Computed values

ZrTiGe2 (Pmmn) was studied in DFT (PBE), where its ΔH<sub>f</sub> equals -0.54 eV/atom.